First-principles data

- AlCa₃Ga₂NbO₁₄Si₂ (C2, No. 5), uniaxial [100] strain of +1%: PET-MAD-S 1.6 (machine-learned potential) cell volume per atom 12.2 Å^3/atom
- AsCa₄ClSe₂ (I4/mmm, No. 139): r2SCAN+D3(BJ) ΔHf -2.18 eV atom⁻¹
- Sc2ZnC (P63/mmc): PBEsol minimum optical phonon frequency ω_min at the Γ point (imaginary modes negative) 36.29 cm^-1
- CdInTi₁₀ (C2/m, No. 12): r2SCAN+rVV10 electronic density of states near the Fermi level (within about 0.4 eV) 1.210 states/eV per atom